O13Pb7Te (space group R3m) by r2SCAN → electron DOS mass m_de 0.52 m0, N_C (300 K) 9.4e+18 cm⁻³, splitting between the lowest and second-lowest conduction bands 0.76 eV, hole eff. mass 3.6 m0, valence-band density-of-states effective mass 11 m0, 300 K effective density of valence-band states N_V 9e+20 cm⁻³
SrPdZn11 (space group C2/m) by r2SCAN → unscreened Drude plasma energy 5.68 eV, minimum unscreened plasma energy over polarizations 4.84 eV, lowest bulk plasmon energy 11.83 eV, plasmonic FOM (−Re ε/Im ε) at 633 nm 0.79, solar absorptance α_s (opaque) 25 %, luminous transmittance of a 10 nm thick film 21 %
Ir3Sc2Zr2 (space group R-3m) by r2SCAN (remark: metallic, and in good metals electrons carry most of the heat) → ratio of bulk to shear moduli (K/G) 2.33, longitudinal sound velocity 4.81 km s⁻¹, transverse acoustic velocity 2.51 km s⁻¹, average sound velocity 2.81 km s⁻¹, T_Debye 312 K, κ_ph,min 0.76 W/m-K
AsCaSbSrZn (space group Cmc21) by r2SCAN+rVV10 → minimum zinc–arsenic bond distance d_min 2.42 angstrom, minimum zinc–antimony bond distance d_min 2.61 angstrom, minimum calcium–arsenic bond distance d_min 3.01 angstrom, minimum strontium–arsenic bond distance d_min 3.15 angstrom
GeRu4Ta3 (space group Pmmm) by r2SCAN → Im ε_inter at ħω = 0.5 eV 32, Im ε_inter at ħω = 0.75 eV 23, Im ε_inter at ħω = 1 eV 24, Im ε_inter at ħω = 1.25 eV 24, Im ε_inter at ħω = 1.5 eV 21, Im ε_inter at ħω = 2 eV 25
Cl9In2Ta3 (space group C2/m) by r2SCAN+rVV10 → average QTAIM atomic volume of In 30.4 Å³, average QTAIM atomic volume of Ta 13.7 Å³, average QTAIM atomic volume of Cl 26.7 Å³
Cu4Y3Zn2 (space group Amm2) by r2SCAN → absorption cross section per unit volume of a small sphere in water from 400 to 700 nm 22 μm²/μm³, absorption cross section per unit volume of a small sphere in water from 700 to 1350 nm 6.0 μm²/μm³
Au2PdY (space group Fmmm) by r2SCAN → EFG V_zz (Y) 2.71 ×10²¹ V/m², EFG asymmetry parameter η at the Y site 0.04, EFG V_zz (Pd) 12.7 ×10²¹ V/m², EFG asymmetry parameter η at the Pd site 0.95, Pd quadrupolar coupling constant C_Q (absolute value) 203 MHz, highest Pd NQR frequency 54.1 MHz
Ag3SSe3Ta (space group R3m) by HSE06 → calculated smallest valence-to-conduction band separation at the same k-point 3.00 eV, calculated band gap with SOC 2.47 eV, calculated minimum vertical band gap in the presence of SOC 2.95 eV
Ca2MnSi2 (space group C2/m) by r2SCAN → EFG V_zz (Mn) -1.56 ×10²¹ V/m², EFG asymmetry parameter η at the Mn site 0.47, Mn quadrupolar coupling constant C_Q (absolute value) 12.5 MHz, highest Mn NQR frequency 3.59 MHz
Na3Sr (space group Immm) by r2SCAN → shortest Na–Na distance 3.62 angstrom, minimum sodium–strontium bond distance d_min 3.86 angstrom
PPdPt2 (space group Cmcm) by r2SCAN → ρ × λ (worst axis) 20.0 ×10⁻¹⁶ Ω m²
RhSn4 (space group Ccce) by r2SCAN → unscreened Drude plasma energy 4.43 eV, minimum unscreened plasma energy over polarizations 4.07 eV, lowest bulk plasmon energy 14.56 eV, solar absorptance α_s (opaque) 36 %, luminous transmittance of a 10 nm thick film 13 %, spectral width of the hyperbolic regime 0.00 eV
V2AlC MAX phase (space group P63/mmc) by r2SCAN → average QTAIM atomic volume of V 10.2 Å³, average QTAIM atomic volume of Al 16.6 Å³, average QTAIM atomic volume of C 10.3 Å³
EuH6N3Rb (space group C2/c) by r2SCAN → saturation magnetization 0.57 T, spin polarisation P(E_F) 82 %
MnAlTe4 (space group P2/m) by r2SCAN+rVV10 → 3d orbital population per Mn atom (occupied states) 5.5, Mn 3d-band center vs. E_F (occupied states) -3.18 eV, 3p orbital population per Al atom (occupied states) 2.0, 5s orbital population per Te atom (occupied states) 1.8, Te 5s-band center vs. E_F (occupied states) -10.98 eV, 5p orbital population per Te atom (occupied states) 4.3
Bi2Ca2KNa (space group P4mm) by r2SCAN+rVV10 → volume 38 A^3/atom
CuSn6Y2 (space group Cmmm) by r2SCAN → reflectivity at 450 nm 62 %, reflectivity at 550 nm 63 %, reflectivity at 633 nm 65 %, reflectivity at 650 nm 66 %
Au6BaSr5 (space group Cmmm) by r2SCAN → ΔE_f -0.8 eV atom⁻¹
Ge4InLa2Ni3 (space group P-4m2) by r2SCAN → Ge 4p partial density of states at the Fermi level per eV per Ge atom 0.26
alpha-MoNa2O4 by r2SCAN with spin–orbit coupling → spin splitting of the valence band 0.00 meV, VB spin-splitting coefficient α 0.00 eV Å, CB spin splitting 0.00 meV, conduction-band spin-splitting coefficient α 0.00 eV Å
Li2AgUCl8 (space group P-1) by r2SCAN+U → electron DOS mass m_de 9.1 m0, N_C (300 K) 6.9e+20 cm⁻³, CB1–CB2 separation within the CBM spin channel 0.01 eV, energy offset to the CBM of the other spin channel 0.51 eV, hole eff. mass 6.1 m0, valence-band density-of-states effective mass 6.5 m0
Rb3Ce3GeS8 (space group R-3m) by r2SCAN+rVV10 → 4p orbital population per Rb atom (occupied states) 6.0, Rb 4p-band center vs. E_F (occupied states) -11.18 eV, 5d orbital population per Ce atom (occupied states) 2.0, 4f orbital population per Ce atom (occupied states) 1.0, Ce 4f-band center vs. E_F (occupied states) -1.17 eV, 4s orbital population per Ge atom (occupied states) 1.9
CdO (space group R3m) by r2SCAN → elastic constant C11 138 GPa, elastic constant C12 106 GPa, elastic constant C13 91.5 GPa, elastic constant C33 120 GPa, elastic constant C44 16.6 GPa, elastic constant C14 4.3 GPa